DFT results

Within DFT (r2SCAN), KTa(BO₃)₂ [R3̄] (species: B2O3) is found to have an energy to give off solid B2O3 of 0.24 eV per formula unit of B₂O₃ and a weight fraction released as B₂O₃ in the first step of 13.7 %.